Computed values

Q: What does RPBE on rescaled r²SCAN geometries give for Ar at an interstitial site in cobalt monoaluminide (Pm3̄m, No. 221) (in a 1 bar argon atmosphere, barring compound formation) (remark: not checked against measurements; run without spin, though r2SCAN would give the crystal moments; the small cell strains the interstitial, raising its energy)?
A: The log10 of the solubility in Ar atoms per host atom (100 °C) is -185.5, the log10 of the solubility in Ar atoms per host atom (400 °C) is -105.7 and the log10 of the solubility in Ar atoms per host atom (800 °C) is -68.7.